Calculations on the etch step *HfF4 + HF(g) → *HfF4-F + H (on 1 O) (HF splitting its H-F bond) on HfO2(-111) (monoclinic, fluorinated surface, 18.3 F/nm²) (initial Hf site coordination: 3 O at 1.96/1.98/2.22 Å + 4 F at 2.01/2.05/2.14/2.34 Å, A_cell = 1.31 nm²) with rev-vdW-DF2//r2SCAN+rVV10 (remark: not checked against measurements; an adsorbed atom ends beneath the surface; other bonds change too; the surface is metastable, as it has a lower form) yield a ΔE of the same dissociation (separated reactants → most stable product found, not necessarily bonded as written) of -0.17 eV. With PBEsol ΔSCF on r2SCAN+rVV10 geometries, we obtain for a Ti atom (bonded to 4 N, and to F of the surface) of intact adsorbed Ti(NMe2)4 on dimerized Si(100) (2×1) with a monolayer of F, one on each dimer atom (adsorbed at an areal density of 0.85/nm²) (remark: its lab check passed, but had no case like this; partly dissociated, with a bond stretched by over 18%; its calibration, in a metal, may not carry over; at best metastable, as a reacted form is lower; less sure for a transition metal in a compound) a binding energy Eb of the titanium 2p3/2 level with respect to the vacuum level of the surface without adsorbates (calibrated to one measured line) of 461.59 eV. With r2SCAN on HSE06 geometries, we obtain for the complex formed by magnesium incorporated on the aluminum sublattice and carbon incorporated on the oxygen sublattice (MgAl–CO) in alpha-alumina (charge 0, spin 1/2, about C1 symmetry, nucleus: Al with 6 O at 1.83 to 1.98 Å, 2.88 Å from the atom with the most spin) (remark: the sign means little, as η is near 1) a ²⁷Al nuclear quadrupole coupling constant (NQCC) of 3.55 MHz. Calculations on the reaction SiH2I2* → SiHI2* + H* on Si-terminated NiSi2(111) precovered with 7.8 CO per nm² (1.15 nm² cell) with RPBE//rev-vdW-DF2 (remark: the layer has a lower arrangement that the search missed; the surface itself rearranges; counts from the reactant's rearranged layer; the top may be too high, as its layer is in a higher form than the reactant's; the layer is metastable; it binds differently on the clean surface) yield a coverage-induced shift of the transition-state energy from its clean-surface value, both relative to the gas phase of 0.36 eV.